Calculated properties

Molybdenum on the indium site (Mo_In) in cubic indium arsenide [F4̄3m] (charge +1, 2 unpaired electrons) was studied in PBEsol (remark: the host's gap nearly or wholly closes in this functional), where its isotropic on-site force constant of Mo equals 14.2 eV/Å².
Within r²SCAN+rVV10, ZrCl₄ on the GaN(0001) surface with three F atoms per four top-layer Ga (coverage 0.95 per nm², intact) (remark: the slab has an unscreened polarization field; a bond of the surface opens) is found to have a shortest bond length between an Cl atom of the adsorbate and an Ga atom of the surface of 2.32 Å, a shortest bond length between an Zr atom of the adsorbate and an F atom of the surface of 2.09 Å and a maximum change in Zr–Cl bond length upon adsorption of 0.341 Å.
Within DD-r²SCAN, Li on C's site in C [Fd-3m] (net spin 2 μB at charge -1 and 1 μB at charge -2) (remark: such values missed their lab check) is found to have a full width at half maximum of the emission band at 0 K for electron capture at charge -1 of 0.28 eV and a PL FWHM (0 K, hole capture, initial charge -2) of 0.27 eV.
Within HSE06, F on S's site in stibnite Sb2S3 [Pnma] (on the 4c site with 3 Sb neighbours at a mean 2.75 Å) (remark: a further charge may be stable; this method missed its lab check) is found to have a maximum stable charge state of 1 e and a lowest stable charge state q of -1 e.
An In atom (bonded to 5 O and 1 H; to 6 O without the defect; 2.06 Å from the defect) at an O vacancy holding two H (charge +2; as one H on metal and a hydroxyl; the missing O was bonded to 3 In and 1 Zn; nearest metals In at 2.1 Å, In at 2.3 Å, Zn at 2.3 Å, In at 2.6 Å and Ga at 3.3 Å) in amorphous multicomponent oxide with In, Ga and Zn cations in a mole ratio of 4:1:1 was studied in LAK on r²SCAN geometries (remark: such values missed their lab check, which had only other elements; a learned potential made the glass), where its ¹¹⁵In quadrupolar coupling constant C_Q equals 136 MHz.
SiF₂I* dissociation to SiF₂* + I* on the CoSi₂(110) surface exposing both Co and Si was studied in rev-vdW-DF2 (remark: this method missed its lab check), where its energy barrier for the surface reaction from the adsorbed initial state equals 0.09 eV.
Within rev-vdW-DF2//r²SCAN+rVV10, the removal of one surface atom as RhF3(g) on Rh(111) slab, initially bare, with F surface coverage of 16.1 atoms per square nanometre (0.75 nm² cell) (remark: not checked against measurements; a rebuilt layer, which a real surface needn't reach; an upper bound; r2SCAN+rVV10's magnetism here may be an artefact) is found to have a ΔE_removal at the most favorable site found, with any ligands drawn from the surface of 3.47 eV.
Within PBEsol on r²SCAN+rVV10 geometries, the Ru/o-ZrO₂/Ru stack in short circuit ((111)-oriented Pca2_1 film, (0001)-oriented metal) (6 cation planes thick, hcp Ru strained to fit the film, abrupt single-domain model, polarization counted from cubic fluorite, with 1/2 O added and 1/2 H added for each outermost cation at its top interface) (remark: not checked against measurements) is found to have a difference in average electron barrier height of the two interfaces (polarization up minus down) of 0.07 eV and an energy asymmetry between the polar states, E(Pup) − E(P_down) of -0.46 J/m2.
Within HSE06 ΔSCF on r²SCAN+rVV10 geometries, a C atom (bonded to 3 H and Si; one of 3 alike) of intact adsorbed SiMe3(NMe2) on bare MgO(100) (coverage 0.71 per nm²) (remark: not checked against measurements) is found to have a ΔBE(C 1s) vs. C bonded to 3 H and 1 Si in Me3SiNMe2(g) of -0.46 eV.
Within ωB97X-D3(BJ), the first-order saddle point on the gas-phase ligand-exchange pathway from MoOF₄ + SiCl₄ to MoOClF₃ + SiCl₃F (singlet path) is found to have an abs(ν_imag) of 131 cm-1 and a sum of Hirshfeld charges on the atoms of the first reactant of -0.03 e.
Within PBEsol, the band of the symmetric Si-O stretch of O bonded to C and Si (the higher in wavenumber of 2 such; one mode per cell) at the reacting site after the step Si-H* + SiPh(OMe)3 → Si-SiPh(OMe)2* + MeOH on H-saturated Si(100)-2×1 (two H per dimer, one on each Si) (1.2 nm² cell) (remark: not checked against measurements; the product may have lower forms; rough, from few k-points) is found to have an infrared intensity per cell, sum of the two in-plane polarizations of 93 km/mol.
H₂* → 2 H* on Al/Ni-terminated NiAl(110) with 14.9 H atoms per nm² preadsorbed (0.94 nm² cell) was studied in rev-vdW-DF2 (remark: DFT didn't follow the whole path), where its TS bond distance of the cleaving H–H bond equals 0.77 Å, its ν_imag of the transition state (magnitude, slab frozen) equals 334 cm-1, its transition-state net Bader charge of the adsorbate equals -0.02 e and its ZPE(TS) − ZPE(reactant state) equals 0.04 eV.